Task: estimate the r²SCAN result for tetragonal Ce2PSe (I41/amd, no. 141).
Answer: formation enthalpy -2.01 eV atom⁻¹

Q: What does r2SCAN0 give for ν-DyBO3 (P-1, no. 2)?
A: The formation enthalpy is -3.43 eV atom⁻¹.

Task: estimate the r²SCAN result for orthorhombic Ti3Ge7O20 (Cmmm, no. 65).
Answer: formation enthalpy -2.24 eV atom⁻¹

Task: estimate the r²SCAN result for Sr3Ag11 (Immm).
Answer: formation enthalpy -0.19 eV atom⁻¹

Task: estimate the HSE06 result for cubic Ca2VO4 (Fd-3m, no. 227).
Answer: formation enthalpy -2.82 eV atom⁻¹

Task: estimate the r2SCANh result for tetragonal ZnInGaSe4 (I-4, no. 82).
Answer: formation enthalpy -0.80 eV atom⁻¹

Task: estimate the r²SCAN result for tetragonal Cd4BeS5 (I-4, no. 82).
Answer: formation enthalpy -0.87 eV atom⁻¹

Task: estimate the HSE06 result for triclinic ZnSnGeAsP (P1, no. 1).
Answer: formation enthalpy -0.06 eV atom⁻¹